Calculated properties

According to HSE06 on r2SCAN geometries, an O atom (bonded to 4 In; 3.93 Å from the defect) at interstitial H (charge +1; as a hydroxyl; nearest metals In at 2.6 Å, In at 2.7 Å, In at 3.1 Å, In at 3.3 Å and In at 3.4 Å) in amorphous In2O3 (remark: such values missed their lab check; a learned potential made the glass; includes a lasting rearrangement of the glass) has a quadrupole coupling C_Q of ¹⁷O of -1.95 MHz.
According to r²SCAN, oxygen vacancy with 2 incorporated hydrogen atoms near the interface of amorphous ZrO2 on amorphous SiO2 (a-ZrO2 side of interface 1, d = 0.3 Å) (remark: one site in one model; a lower structure may be missing; the passivant doesn't stay bonded at the defect; a nearby site is lower; a lower state of another sort isn't counted; an unsure charge correction; not checked against measurements) has a binding energy (positive if bound) relative to 2 free H atoms (Fermi level at the VBM of amorphous ZrO2) of 8.95 eV.
According to HSE06 ΔSCF on r2SCAN+rVV10 geometries, a surface O atom (bonded to Si, and to Si of the adsorbate; 0.1 Å above the adsorbate-free surface's top heavy atom) beside the adsorbed product of the step O-SiH2(SiH3)* + O3 → O-SiH(SiH3)(OOOH)* (earlier: Si3H8 binds at O-H and loses SiH3 as SiH4) on α-cristobalite SiO2(101) with 4.9 Q³ silanols/nm² (coverage 0.61 × 10¹⁴ cm⁻²) (remark: its lab check passed, but had no case like this; the product may have lower forms) has a core-level O 1s binding energy (from the vacuum level of the adsorbate-free surface, calibrated to one measured line) of 537.75 eV and a core-level O 1s binding-energy shift (relative to the substrate's own line) of -0.21 eV.
At the HISS level, an Os dopant on a Ga site in zinc-blende gallium(III) arsenide (M_tot = 0 μ_B at q = +1, M_tot = 1 μ_B at q = 0) (remark: such barriers missed their lab check, and real ones can be far lower) shows a Marcus capture barrier (electron capture at charge +1) of 0.73 eV, a classical capture barrier from the configuration-coordinate curves (hole capture at charge 0) of 0.68 eV and a Marcus capture barrier (hole capture at charge 0) of 0.56 eV.
At the LAK on r2SCAN geometries level, an O atom (bonded to 1 Ga and 2 Zn at 1.82 to 2.10 Å) in amorphous In-Ga-Zn oxide (In:Ga:Zn = 5:1:3) (defect-free, quenched sample 5) (remark: such values missed their lab check; a learned potential made the glass) shows a quadrupole coupling C_Q of ¹⁷O of 2.12 MHz.
According to r2SCAN+rVV10, layered hexagonal Zn0.67Mg0.33O with its layers held flat and S on 2.08% of the anion sites (stress-free, Zn32Mg16O47S SQS supercell, one configuration) has an effective coordination number of Zn of 4.5, a mean bond length of Zn of 2.037 Å, an effective coordination number of Mg of 4.7, a mean bond length of Mg of 2.031 Å, an effective coordination number of O of 4.6 and a mean bond length of O of 2.033 Å.
According to transition-state theory with Eckart tunneling on r2SCAN-D4//ωB97X-D3(BJ), the bimolecular gas-phase exchange TaHI4 + AlH3 → TaH2I3 + AlH2I (remark: not checked against measurements; in ωB97M-V at 300 °C it's limited by collisions, so only an upper bound; overstated, as the saddle lies below the reactants) has a log10 of the rate constant in cm³ molecule⁻¹ s⁻¹ (100 °C, high-pressure limit) of -9.4, a log10 of the rate constant in cm³ molecule⁻¹ s⁻¹ (200 °C, high-pressure limit) of -9.3, a log10 of the rate constant in cm³ molecule⁻¹ s⁻¹ (300 °C, high-pressure limit) of -9.3 and a log10 of the rate constant in cm³ molecule⁻¹ s⁻¹ (400 °C, high-pressure limit) of -9.3.
According to LDA, a (100)-oriented anatase TiO2/HfO2 superlattice (2 and 2 cation planes in turn, stress-free, space group Pmna, the ideal anatase cell's axes, single domain at 0 K and fixed strain) (remark: the same calculation in r2SCAN+rVV10 missed its lab check; functionals give different space groups) has a permittivity between fields of ±1 MV/cm (normal to the layers) of 23.7, a polarization induced by 1 MV/cm (normal to the layers) of 2.01 μC/cm² and an energy density stored at 1 MV/cm (normal to the layers) of 1.01 J/cm³.